Simulation summary

We ran HSEsol on Al4Cu2Ni [Cmmm, orthorhombic] (at the lattice parameters of IrCu2Al4) (remark: doubtful: the k-mesh, or the interpolation on it, may be too coarse) and found that its G_VRH is 79.02 GPa and its Hill-averaged Young's modulus is 190.3 GPa.
When Ge6SSe3Te2 [P3m1, trigonal] (+2% equibiaxial strain in (0001)) is calculated with HSE06, the me* is 0.26 mₑ.
We ran PBEsol on Mg4SnSiO8 [P3m1] (+1% uniaxial strain along [1-100]) and found that its average volume per atom is 11.4 A^3/atom.
We ran HISS on Ni11Si5 [Pm-3m] and found that its average volume per atom is 10.4 A^3/atom.